Calculated properties

Formula & Symmetry & System & Functional & Remark & Result \\
\hline
amorphous mixed oxide of indium, gallium and zinc in the atomic proportions 5:1:3 & - & Zn atom (bonded to 4 O; 3.91 Å from the defect) at an O vacancy (charge 0; the missing O was bonded to 4 In; nearest metals In at 1.7 Å, In at 1.9 Å, In at 2.1 Å, In at 2.6 Å and Zn at 3.2 Å) & LAK on r2SCAN geometries & such values missed their lab check; a learned potential made the glass; it may ionize in a larger cell & ⁶⁷Zn quadrupole coupling constant (C_Q) 17.2 MHz \\
tetragonal WSi₂ (tungsten disilicide) & I4/mmm & freestanding [100]-oriented nanowire, 1.65 nm in diameter,, modeled as a periodic W₁₇Si₃₄ cell of 51 atoms & PBEsol on rescaled r2SCAN geometries & functionals differ widely on its moments & max. site magnetic moment 0.00 μB \\
amorphous InGaZnO₄ generated with a cooling rate of 3 K/ps & - & O atom (bonded to 1 Ga and 2 Zn; 2.90 Å from the defect) at interstitial H (charge -1; as a hydroxyl; nearest metals Ga at 2.4 Å, Zn at 2.5 Å, Zn at 2.9 Å, Zn at 2.9 Å and Ga at 3.1 Å) & HSE06 on r2SCAN geometries & such values missed their lab check; a learned potential made the glass; metals trap two of the electrons, and in HSE06 such forms are almost never as stable as charge +1 & C_Q(¹⁷O) 5.32 MHz \\
gas-phase dissociation Si(NMe2)2⁺ → Si(NMe2)⁺ + NMe2 & - & - & ωB97M-V//ωB97X-D3(BJ) & not checked against measurements & 0 K dissociation energy 2.27 eV \\
Nb & Im-3m & in tension along [100], other stresses relaxed & r2SCAN & not checked against measurements; in r2SCAN an instability sets in before the peak & ε_eng at peak tensile stress 17.5 % \\
gas-phase reaction Hf(CH3O)(MeCp)2(CH3) + SiH3OH → Hf(OSiH3)(MeCp)2(CH3) + CH3OH & - & second reactant: a molecular model of a lone silanol, in its smallest model; surface modeled: silica & ωB97M-V//ωB97X-D3(BJ) & not checked against measurements & H(products) − H(reactants) at 298 K -25.0 kJ mol⁻¹; ΔG_rxn (100 °C, 1 bar) -21.5 kJ mol⁻¹; ΔG_rxn (200 °C, 1 bar) -20.3 kJ mol⁻¹; ΔG_rxn (300 °C, 1 bar) -19.0 kJ mol⁻¹; ΔG_rxn (400 °C, 1 bar) -17.6 kJ mol⁻¹ \\
C-type dysprosia & - & Ti_Dy, site 8a, first coordination shell 6 × O, average site–O distance 2.28 Å & HSE06 & less sure for a partly filled d or f shell; a charge may not be stable; the host's gap may be too narrow; this method missed its lab check & charge-state transition level (0/-) referenced to the VBM 5.37 eV; charge-state transition level (0/-) under the CBM 0.11 eV \\
Mo (110), bare & - & inhibitor layer of benzoic acid (bound by PhCOOH → C7H5O2* + ½ H2), supercell area of 1.54 nm² & r2SCAN+rVV10 & this method missed its lab check on layers' densities and losses & coverage at saturation, defined by site exhaustion or by further molecules gaining over 2.0 eV less than the first 2.0 molecules per nm² \\
β-Si3N4(0001) with 6.0 OH and 6.0 NH per nm² & - & reaction O-H* + RuCpEt(CO)2 → O-RuEt(CO)2* + CpH (RuCpEt(CO)2 = dicarbonyl(cyclopentadienyl)(ethyl)ruthenium), 1.50 nm² cell & r2SCAN+rVV10 & the slab has a lower form & d_TS(H–C) of the bond formed in the reaction 1.36 Å; d_TS(Ru–O) of the bond formed in the reaction 2.20 Å; d_TS(O–H) of the bond cleaved in the reaction 1.26 Å; lower bound on ν_imag of the transition state 1039 cm-1 \\
monoclinic HfZrO₄ (HZO) & Pc & Al_Zr, ordered alloy, lowest-energy configuration for each charge state & HSE06 & it may have changed its form; not checked against measurements & change in defect formation energy at -2% biaxial strain in the (001) plane for charge state -1, with the Fermi level at the VBM -180 meV \\
Ru (0001), bare & - & reaction C2H5O* + H2O → EtOH + OH* at a full inhibitor layer of ethanol (bound by EtOH → C2H5O* + ½ H2; 5.7 per nm²), supercell area of 1.57 nm² & RPBE//r2SCAN+rVV10 & r2SCAN+rVV10 missed its lab check on layers' densities and losses; a barrierless path may exist & E_TS − E(separated reactants) 0.42 eV \\
bare h-La₂O₃(0001) slab & - & etch step HBr(g) → Br (on 2 La) + H (on 1 O) (HBr splitting its H-Br bond, starting over La and O), cell area 1.20 nm² & RPBE//r2SCAN+rVV10 & not checked against measurements & E_ads before reaction (negative = bound) 0.05 eV; E(product) − E(separated reactants) -1.36 eV \\
wurtzite AlN with O on 12.5% of the anion sites and compensating vacancies on 4.17% of the cation sites & - & stress-free, Al46N42O6 cell, single domain & r2SCAN+rVV10 & not checked against measurements & elastic stiffness coefficient c11 (Voigt notation) 369 GPa; elastic stiffness coefficient c12 (Voigt notation) 129 GPa; elastic stiffness coefficient c13 (Voigt notation) 102 GPa; elastic stiffness coefficient c33 (Voigt notation) 350 GPa; elastic stiffness coefficient c44 (Voigt notation) 113 GPa \\
amorphous mixed oxide of indium, gallium and zinc in the atomic proportions 1:1:4 & - & O atom (bonded to 2 Ga and 2 Zn at 1.87 to 2.25 Å), defect-free, melt-quenched sample 4 & HSE06 on r2SCAN geometries & such values missed their lab check; a learned potential made the glass; the sign means little, as η is near 1 & C_Q(¹⁷O) 2.61 MHz \\
amorphous mixed oxide of indium, gallium and zinc in the atomic proportions 1:4:1 & - & O atom (neighbours Ga at 1.90 Å (which has 4 O), Ga at 1.91 Å (4 O), In at 2.25 Å (4 O), Zn at 2.48 Å (5 O); 3.08 Å from the defect) at an O vacancy (charge +1; the missing O was bonded to 1 In and 1 Ga; nearest metals Ga at 1.9 Å, In at 1.9 Å, Ga at 2.7 Å, Zn at 3.0 Å and Ga at 3.6 Å) & r2SCAN & a learned potential made the glass; this form is never the stable one in HSE06 & atomic s spin population ρ_s in the PAW sphere 0.007 electrons; p-projected spin density integrated over the atomic PAW sphere 0.068 electrons \\
amorphous In-Ga oxide (In:Ga = 1:2) & - & Ga atom (bonded to 6 O; 3.54 Å from the defect) at interstitial H (charge +1; as a hydroxyl; nearest metals Ga at 2.5 Å, Ga at 2.5 Å, Ga at 2.7 Å, Ga at 3.3 Å and Ga at 3.5 Å) & r2SCAN & such values missed their lab check; a learned potential made the glass & ⁷¹Ga quadrupolar coupling constant C_Q -17.2 MHz; electric field gradient asymmetry parameter 0.48 \\